Calculated properties

VF3 (space group Pm-3m) | LDA+U | density of electronic states g(E) within roughly 0.2 eV on either side of the Fermi level 0.724 states/eV per atom | avg. Fermi velocity v_F 1.972 10⁵ m/s | degree of spin polarisation around E_F 100 % | maximum site-projected spin moment 1.893 μB
BaTiP2 (space group R-3m, #166) | GGA-PBEsol | density of electronic states g(E) within roughly 0.2 eV on either side of the Fermi level 0.285 states/eV per atom | avg. Fermi velocity v_F 4.996 10⁵ m/s | arithmetic mean of the Voigt and Reuss shear moduli 39.91 GPa | VRH-averaged elastic modulus E 102.0 GPa | elastic stiffness c11 118.1 GPa | elastic stiffness c12 37.26 GPa
Ti2ZrSe2Te4 (space group P3m1, #156), ε_biax = -0.8% in the (0001) plane | DFT-LDA | density of electronic states g(E) within roughly 0.2 eV on either side of the Fermi level 0.789 states/eV per atom
La4TiTeSe2 (space group I4/mmm, #139) | GGA-PBEsol | density of electronic states g(E) within roughly 0.2 eV on either side of the Fermi level 0.869 states/eV per atom | degree of spin polarisation around E_F -11.05 % | maximum site-projected spin moment 1.420 μB
Al3S4 (space group P-43m, #215) | DFT-LDA | density of electronic states g(E) within roughly 0.2 eV on either side of the Fermi level 0.301 states/eV per atom | structural energy difference relative to the C2/m form 83.24 meV/atom
TaNb4C5 (space group R-3m, #166), under 6 GPa | rev-vdW-DF2 | density of electronic states g(E) within roughly 0.2 eV on either side of the Fermi level 0.375 states/eV per atom
NbSn2S3Te2Se (space group Cm, #8) | r2SCAN+D3(BJ) | density of electronic states g(E) within roughly 0.2 eV on either side of the Fermi level 0.331 states/eV per atom
V5Mn4Cu (space group P4/mmm, #123) | HSE | density of electronic states g(E) within roughly 0.2 eV on either side of the Fermi level 0.294 states/eV per atom
HfRh4Ag2Si (space group P4/mmm, #123) | HSE | density of electronic states g(E) within roughly 0.2 eV on either side of the Fermi level 0.356 states/eV per atom | arithmetic mean of the Voigt and Reuss shear moduli 50.42 GPa | VRH-averaged elastic modulus E 139.8 GPa | elastic stiffness c11 269.3 GPa | elastic stiffness c12 152.4 GPa | elastic stiffness c13 186.4 GPa
alpha-Ta2C (space group P-3m1), +3% biaxial strain in the (11-20) plane, other dimensions held | r²SCAN | density of electronic states g(E) within roughly 0.2 eV on either side of the Fermi level 0.237 states/eV per atom | energy difference ΔE with respect to the unstrained lattice 46.88 meV/atom | average in-plane stress (tensile positive) 16.85 GPa
Au5Ag4Sb (space group P3m1, #156), under 4 GPa | SOGGA | density of electronic states g(E) within roughly 0.2 eV on either side of the Fermi level 0.267 states/eV per atom
Au2CuSn4 (space group C2/m, #12), under 1 GPa | r²SCAN | density of electronic states g(E) within roughly 0.2 eV on either side of the Fermi level 0.315 states/eV per atom
Hf3Pd2Pb3 (space group P-62m, #189) | rev-vdW-DF2 | density of electronic states g(E) within roughly 0.2 eV on either side of the Fermi level 0.624 states/eV per atom
Cu3Ti-type Cu3Sn, +2.4% [010] uniaxial strain, lateral dimensions fixed | GGA-PBEsol | density of electronic states g(E) within roughly 0.2 eV on either side of the Fermi level 0.267 states/eV per atom | energy difference ΔE with respect to the unstrained lattice 3.577 meV/atom | uniaxial stress (tension positive) 3.756 GPa
AuNiP (space group P4/nmm), on the lattice of RhNiP | GGA-PBEsol | density of electronic states g(E) within roughly 0.2 eV on either side of the Fermi level 0.548 states/eV per atom | elastic stiffness c11 406.2 GPa | elastic stiffness c12 368.5 GPa | elastic stiffness c13 298.2 GPa | elastic stiffness c33 486.4 GPa | elastic stiffness c44 -36.32 GPa
Cu2ZnVS4 (space group I-4, #82) | r²SCAN | density of electronic states g(E) within roughly 0.2 eV on either side of the Fermi level 0.313 states/eV per atom | degree of spin polarisation around E_F 99.97 % | maximum site-projected spin moment 1.354 μB